[DFT (r2SCAN)] Fe2Ni3 (Cmmm, orthorhombic): shear modulus G = 94 GPa, Young's modulus = 244 GPa
[DFT (r2SCAN)] BeIr2La2 (C2/c, monoclinic): shear modulus G = 24 GPa, Young's modulus = 68 GPa
[r²SCAN+rVV10] Zr3Hg (Pm-3n): shear modulus G = 66 GPa, Young's modulus = 167 GPa
[DFT (r2SCAN)] Zn7Sb2O12 (C2/c): shear modulus G = 60 GPa, Young's modulus = 159 GPa
[DFT (r2SCAN)] BN2Na3 (P21/c, monoclinic): shear modulus G = 25 GPa, Young's modulus = 66 GPa
[DFT (r2SCAN)] calcium metavanadate (C2/m, monoclinic): shear modulus G = 43 GPa, Young's modulus = 106 GPa
[DFT (r2SCAN)] Ba3O6V (Cmc21, orthorhombic): shear modulus G = 19 GPa, Young's modulus = 50 GPa
[DFT (r2SCAN)] LiMg3Zn (R3m, rhombohedral): shear modulus G = 30 GPa, Young's modulus = 72 GPa
[DFT (r2SCAN)] Mg3IrO6 (R3): shear modulus G = 82 GPa, Young's modulus = 210 GPa
[DFT-LDA] Ca2GePt2 (C2/c, monoclinic): shear modulus G = 40 GPa, Young's modulus = 105 GPa
[r²SCAN+rVV10] zirconium monoboride (R-3m, rhombohedral): shear modulus G = 95 GPa, Young's modulus = 237 GPa
[r²SCAN+rVV10] KAgO (I4/mmm): shear modulus G = 15 GPa, Young's modulus = 38 GPa
[r²SCAN+rVV10] AuCu7 (Fm-3m, cubic): shear modulus G = 57 GPa, Young's modulus = 154 GPa
[DFT (r2SCAN)] aluminum telluride (Cc, monoclinic): shear modulus G = 18 GPa, Young's modulus = 43 GPa
[r²SCAN+rVV10] Zn3TeS2 (Cc): shear modulus G = 31 GPa, Young's modulus = 82 GPa
[r²SCAN+rVV10] Ti5Te4 (I4/m), no spin: shear modulus G = 37.3 GPa, Young's modulus = 96 GPa